Simulation summary

Au2 La3 (P4/mbm) by r2SCAN meta-GGA → reflectivity for light of wavelength 450 nm 61 %, reflectivity for light of wavelength 550 nm 66 %, reflectivity for light of wavelength 633 nm 68 %, reflectivity for light of wavelength 650 nm 68 %
Ba2 O6 Sr1 Ta1 (C2/m) by r2SCAN meta-GGA → Sr NQCC (absolute value) 27.3 MHz, highest-frequency Sr NQR line 4.55 MHz, EFG tensor eigenvalue Vzz for Ta -3.44 ×10²¹ V/m², EFG asymmetry parameter η at the Ta site 0.46, Ta NQCC (absolute value) 264 MHz, highest-frequency Ta NQR line 55.3 MHz
Cr4 V5 (I4/mmm) by r2SCAN meta-GGA → ΔEf 0.0 eV/atom
Cl4 Hg1 Pb1 (C2/c) by HSE06 hybrid DFT → calculated minimum direct band gap 4.02 eV, bandgap calculated with spin–orbit coupling (SOC) 3.72 eV, calculated smallest same-k valence-to-conduction gap with SOC 3.86 eV
Ca1 Cr2 H1 K3 O8 (C2/m) by HSE06 hybrid DFT → calculated band gap 2.5 eV
Al9 Ir3 Mg2 (Cmcm) by r2SCAN meta-GGA → wavelength of the reflectance dip 440 nm, dip reflectivity R_dip 44 %
lead(II) titanate (P2/c) by r²SCAN shifted to the HSE06 gap → RI at 589 nm (24° from the c axis) 2.07, refractive index n along [010] at λ = 589 nm 2.10, refractive index at 589 nm in a direction 40° from the a axis 2.23; vs measured: PbTiO3 (P4mm): refractive index = 2.793 (at 488 nm, in the basal plane, 298 K)
Cl4 La3 O4 Pu1 (Pmm2) by r²SCAN+U → magnetization M 0.4 μB/atom
La3NpO7 (P-1) by r²SCAN+U → absolute local spin moment on Np including SOC 1.63 Bohr magnetons, total spin magnetic moment with spin-orbit coupling 1.86 μB per formula unit
Au5 Sb3 Sr2 (Ibam), 121Sb Mössbauer resonance by r²SCAN+rVV10 → average isomer shift relative to InSb 0.14 mm/s
titanium(IV) oxide(B) by r2SCAN meta-GGA → per-atom electron population of the occupied Ti(3d) states 1.9, VBM-referenced center of mass of the occupied Ti 3d partial DOS -2.97 eV, per-atom electron population of the occupied O(2p) states 4.9, VBM-referenced center of mass of the occupied O 2p partial DOS -2.17 eV
Ac1 Ba2 Ce1 Se4 (P2/m) by r²SCAN+rVV10 → Drude plasma frequency 2.96 eV, r.m.s. Fermi speed 4.29 ×10⁵ m/s, electrical resistivity times electron MFP 26.2 ×10⁻¹⁶ Ω m², minimum plasma energy ħω_p 2.80 eV, largest principal plasma frequency 3.11 eV, ρλ product along the best axis 24.6 ×10⁻¹⁶ Ω m²
Ti2 V1 (P21/m) by r2SCAN meta-GGA → average Bader charge of Ti 0.46 e, average Bader charge of V -0.91 e
Sn1 Te3 Y4 (Cmmm) by r²SCAN+rVV10 → lightness (L*) 64, CIE a* -2, CIELAB b* 4, chroma C* 4
Hf4 In3 W1 (P4/mmm) by r2SCAN meta-GGA → lightness (L*) 79, CIE a* 2, CIELAB b* 3, chroma C* 4
C14H4Cl2N2O6 (P21/c) by r²SCAN+rVV10 → VB1–VB2 splitting 0.00 eV